| formula | symmetry | system | theory | remark | result |
|---|---|---|---|---|---|
| SnPd$_6$Ca$_2$(0001) | P$\bar{3}$m1, #164 | slab thickness = 17.9 Å | PBEsol | - | WF 4.71 eV |
| Hf6BGe2 | P31m | neutral Hf vacancy (11-fold site), 27-atom cell, from the pure elements | r2SCAN+SOC | doubtful: it includes the strain energy of another functional's geometry | energy of formation 3.75 eV |
| Rh$_3$Zr$_3$Hf$_2$ | Immm, #71 | - | SevenNet-0 (machine-learned potential) | doubtful: it relaxed to a cell whose proportions differ from the given one's by over 8% | volume 19.0 Å³ per atom |
| Cr$_8$Mo | - | slab model of the (101) surface, parent-cubic {310} orientation, thickness of about 8 Å, with replacement of the outermost chromium by tungsten | HISS | - | theoretical band gap 0.00 eV |
| Al$_2$Nb$_3$C | P4$_1$32, #213 | - | PET-OMat-S (machine-learned potential) | - | formation energy per atom -0.46 eV per atom |
| GaMg$_2$(0001) | P6$_3$/mmc, #194 | slab thickness = 7.2 Å | PBEsol | - | specific surface energy 0.66 J/m² |
| TiHfN | C2/m, #12 | - | SevenNet-l3i5 (machine-learned potential) | - | formation energy per atom -1.26 eV per atom |
| Mg2PtPd | Cmmm | Ni substituting for Pt, 1 in 8 | HSE06 | - | density of electronic states g(E) within roughly 0.4 eV on either side of the Fermi level 0.205 states/eV per atom |
| SnAg$_3$ | Pm$\bar{3}$m, #221 | Au-on-Ag substitution (Au$_{Ag}$), 1 out of 24 | PET-OMat-S (machine-learned potential) | - | substitution energy E$_{sub}$ -0.18 eV |
| NiCoSi(110) | Pnma, #62 | slab thickness = 7.3 Å | PBEsol | - | density of electronic states g(E) within roughly 0.2 eV on either side of the Fermi level 0.936 states/eV per atom; spin polarization ratio near the Fermi energy -15.35 %; largest atomic spin magnetic moment 1.175 μ_B |
| RhRuZrHf(110) | F$\bar{4}$3m, #216 | slab thickness = 4.6 Å | r2SCAN+rVV10+SOC | - | WF 4.08 eV |
| CuNb$_2$ | - | slab model of the (101) surface, ~8 Å thick | HSE06 | - | WF 4.05 eV |
| barium titanium selenide (BaTiSe$_3$) | P3m1, #156 | As-on-Se substitution (As$_{Se}$) (9-fold site), 16.7% As-doped | PBEsol | doubtful | total spin magnetic moment of the cell 0.388 μ_B; largest atomic spin magnetic moment 0.071 μ_B |
| La4CuO7 | C2/m | Ba substituting for La (8-fold site), 1 in 12 | vdW-DF-C09 | doubtful: it includes the strain energy of another functional's geometry | substitution energy E$_{sub}$ 3.32 eV |
| InPtY$_2$(110) | P4/mmm, #123 | slab thickness = 5.0 Å | PBEsol | - | density of electronic states g(E) within roughly 0.2 eV on either side of the Fermi level 0.913 states/eV per atom |
| MgGeAs2 | I-42d | - | HSE06 | - | theoretical maximum gap around the Fermi energy 1.516 eV; theoretical HOMO-LUMO energy gap ΔE$_{HL}$ 1.516 eV |